Simulation summary

| Compound | Symmetry | Functional | Refractive index (RI) | Birefringence magnitude | experiment |
|---|---|---|---|---|---|
| NbON | I41md | r2SCAN, of the electrons alone, at long wavelengths | 2.825 | 0.104 | - |
| ordered Zr₀.₈₇₅Ti₀.₁₂₅O₂ | P1, triclinic | r2SCAN, of the electrons alone, at long wavelengths | 2.277 | 0.089 | - |
| beta-Li₂SO₄ | P2₁/c, monoclinic | r2SCAN, of the electrons alone, at long wavelengths | 1.481 | 0.008 | refractive index 1.465 (monoclinic, at 589 nm, 298 K), size of the birefringence 0.01 (at 589 nm) |
| Rb₂UZrO₆ | Fm3̄m, cubic | LDA, of the electrons alone, at long wavelengths | 2.285 | 0.000 | - |